According to r²SCAN+D4, Al₃P₂Bi (P4̄m2) (same cell size and shape as Al₃P₂Sb) has a computed minimum direct energy gap of 0.412 eV.

At the optPBE-vdW level, As₂OS₂ (Cmc2₁) shows a computed minimum direct energy gap of 1.442 eV.

According to LMBJ, ordered Hf₀.₅Zr₀.₂₅Ti₀.₂₅O₂ (Cmm2) (+1.2% biaxial strain parallel to (001)) has a computed minimum direct energy gap of 3.728 eV.

According to HSE06, CdHg2Zn2Se5 (R3m) has a computed minimum direct energy gap of 0.681 eV.

At the DD-PBE0 level, ordered Hf₀.₂₅Ti₀.₇₅O₂ (P2/m) shows a computed minimum direct energy gap of 3.489 eV.

According to TASK, PoGa₂Te₄ (I4/m) has a computed minimum direct energy gap of 1.970 eV.

According to HSE06, Ag₃H₂F (I4/mmm) has a computed minimum direct energy gap of 1.815 eV and a direction-averaged hole mass m_h (harmonic mean) of 0.337 m0.

According to AM05, CsBi₂F₇ (Cmmm) has a computed minimum direct energy gap of 3.649 eV.

According to mBEEF, Mg4SSe2Te (P-4m2) has a computed minimum direct energy gap of 3.154 eV.

According to HISS, In₆P₂As₃Sb (Pmm2) has a computed minimum direct energy gap of 0.544 eV.

According to RS-DDH, ordered Sc₀.₅Ga₀.₅N (P4/nmm) has a computed minimum direct energy gap of 1.349 eV.

According to HSE06, ordered In₀.₂Ga₀.₈Sb (R3m) ((0001) in-plane biaxial strain of +2.4%, no out-of-plane cell relaxation) has a computed minimum direct energy gap of 0.206 eV, a strain-induced change in total energy of 13.27 meV per atom and an average in-plane stress (σ_xx + σ_yy)/2 (tensile > 0) of 2.721 GPa.